First-principles data

| crystal | space group | case | method | strain energy Es [meV per atom] | uniaxial tensile stress (negative in compression) [GPa] |
|---|---|---|---|---|---|
| Nb2CoIrNi8 | #115 | +0.8% strain applied along the [100] axis | PET-OMat-S (machine-learned potential) | 0.697 | 2.256 |
| Ga2AlAs3 | Cmc21 | -1% uniaxial strain along [100] | r²SCAN | 0.937 | -1.254 |